Computed values

Task: estimate the PBE+D3(BJ) result for trigonal Sn3S4Se2 (P-3m1, #164) (-0.75% (0001) biaxial strain).
Answer: unit-cell parameter a 3.695 Å, lattice parameter c 17.69 Å, mass per unit volume 5.098 g/cm³, average nearest-neighbor distance 2.612 Å, shortest center-to-vertex distance in the S coordination polyhedron 2.589 Å and longest S bond length in the first coordination shell 2.592 Å

Task: estimate the PW91 result for HfZrTi2Si4 (Pmmm).
Answer: density of states N(E) averaged over approximately E_F ± 0.2 eV 0.536 states/eV per atom

Q: What does AM05 give for tetragonal Pt3Co3Fe2 (P-4m2, #115)?
A: The magnetic moment is 1.49 μ_B/atom.

Task: estimate the GGA-PBE result for tetragonal Al2Ga2PAs3 (P-4m2, #115).
Answer: formation energy per atom -0.44 eV atom⁻¹